Crystal	Space group	System	Method	Remark	ΔE$_{sub}$ [eV]
Mg$_{3}$Cd$_{4}$S$_{6}$Se	Cm	S-site Cl (Cl$_{S}$) (site 2 of 6), 1 in 12	HSE06 hybrid DFT	doubtful: it includes the strain energy of another functional's geometry	1.3
Hg$_{3}$Zn$_{4}$S$_{7}$	I$\bar{4}$m2	S-site Cl (Cl$_{S}$) (site 2 of 4), 1 in 14	DFT (PBEsol)	-	0.6
Cr3Ge	Pm-3n	Pb substituting for Ge, 1 in 8	SevenNet-l3i5 (machine-learned potential)	-	2.9
Li$_{5}$HF$_{4}$	R$\bar{3}$m	Li-site Pd (Pd$_{Li}$) (site 2 of 3), 1 in 20	r2SCAN+D3(BJ)-ATM	-	3.1
Pd7Sn	Fm-3m	Pb substituting for Sn, 1 in 4	OFR2	-	0.9
Hg$_{2}$PCl$_{2}$	C2/m	Hg-site Ag (Ag$_{Hg}$) (next to 1 Cl and 1 P), 1 in 12	PET-OMat-S (machine-learned potential)	-	0.6
La$_{3}$Ir$_{2}$	R$\bar{3}$	La-site Gd (Gd$_{La}$) (14-fold site), 1 in 18	HSE06 hybrid DFT	doubtful: it includes the strain energy of another functional's geometry	-0.2
Ir$_{5}$Rh$_{3}$	Cmmm	Rh-site Ag (Ag$_{Rh}$) (next to 10 Ir and 2 Rh), 1 in 12	SG4	doubtful: it includes the strain energy of another functional's geometry	1.6
geikielite (MgTiO$_{3}$)	R$\bar{3}$	O-site Ge (Ge$_{O}$), 1 in 24	HSE06 hybrid DFT	-	10.3
RuPdGeSi	Pmn2$_{1}$	Si-site Pb (Pb$_{Si}$), 1 in 8	DFT (PBEsol)	-	2.5
Y$_{3}$SeS$_{2}$	P$\bar{3}$m1	Y-site Sc (Sc$_{Y}$) (next to 6 S), 1 in 12	DFT (PBEsol)	-	0.5
Ta$_{3}$NbW$_{8}$	P3m1	Ta-site Mn (Mn$_{Ta}$) (next to 3 Nb and 5 W), 1 in 12	DFT (PBEsol)	-	0.6
stannite Cu$_{2}$HgSnSe$_{4}$	I$\bar{4}$2m	Cu-site Ti (Ti$_{Cu}$), 1 in 8	r2SCAN meta-GGA	-	-0.4
Li$_{2}$SnGeS$_{4}$	Cm	Ge-site Ga (Ga$_{Ge}$), 1 in 4	r2SCAN+rVV10	-	0.0
hexagonal CrSi$_{2}$	-	Cr-site Ir (Ir$_{Cr}$), 1 in 9	DFT (PBEsol)	-	1.9
Cs2VCl4Br2	I4/mmm	Ba substituting for Cs, 1 in 8	optB86b-vdW	doubtful: it includes the strain energy of another functional's geometry	-2.7
WMoAl10	P312	Zn substituting for Al (site 1 of 5), 1 in 30	PET-OMat-S (machine-learned potential)	-	0.6
HfZr$_{3}$N$_{2}$	Cmmm	Hf-site Nb (Nb$_{Hf}$), 1 in 4	DFT (PBEsol)	-	0.5
Ca$_{2}$BeN$_{2}$	I4/mmm	N-site C (C$_{N}$), 1 in 10	SCAN+rVV10	-	4.1
orthorhombic Ca$_{3}$Mn$_{2}$O$_{7}$	Cmc2$_{1}$	O-site F (F$_{O}$) (site 3 of 4), 1 in 28	r2SCAN+rVV10	not the ground state; doubtful: it includes the strain energy of another functional's geometry	-1.3
Ti$_{2}$Sn$_{3}$Se$_{10}$	P$\bar{1}$	Se-site I (I$_{Se}$) (site 2 of 5), 1 in 20	r2SCAN+D3(BJ)	-	-0.5
Mg$_{9}$LaY$_{2}$	R$\bar{3}$m	La-site Ba (Ba$_{La}$), 1 in 4	r2SCAN+SOC	doubtful: it includes the strain energy of another functional's geometry	0.2
TlSbP$_{2}$S$_{6}$	P2$_{1}$	Tl-site In (In$_{Tl}$), 1 in 4	r2SCAN+rVV10	doubtful: it includes the strain energy of another functional's geometry	0.5
GeCu2O4	C2/c	Zn substituting for Ge, 1 in 4	DFT (PBEsol)	doubtful: it relaxed to a cell whose proportions differ from the given one's by over 8%	2.1
CsRbCd$_{2}$Sb$_{2}$	P$\bar{3}$m1	Sb-site Sn (Sn$_{Sb}$), 1 in 8	PET-OMat-S (machine-learned potential)	-	1.0
B2 VRu	-	vanadium-site Zr (Zr$_{V}$), 1 in 16	PET-OMat-S (machine-learned potential)	-	-0.2
NiTa2O6	P42/mnm	V substituting for Ta, 1 in 8	DFT (PBEsol)	-	2.2
In$_{3}$GaAs$_{4}$	Amm2	As-site S (S$_{As}$) (site 4 of 5), 1 in 16	DFT-LDA	doubtful: it includes the strain energy of another functional's geometry	-0.2
YbCuAl$_{2}$	C2/m	Yb-site Hf (Hf$_{Yb}$) (20-fold site), 1 in 9	HSE06 hybrid DFT	doubtful: it includes the strain energy of another functional's geometry	0.9
Cu2C3S3	P-1	Pb substituting for S (site 1 of 3), 1 in 12	N12	doubtful: it includes the strain energy of another functional's geometry	1.7
Nb$_{2}$C	P$\bar{3}$m1	Nb-site Sr (Sr$_{Nb}$), 1 in 18	MACE-MPA-0 (machine-learned potential)	-	4.2
rutile VO$_{2}$	P4$_{2}$/mnm	vanadium-site P (P$_{V}$), 1 in 8	r2SCAN meta-GGA	-	1.9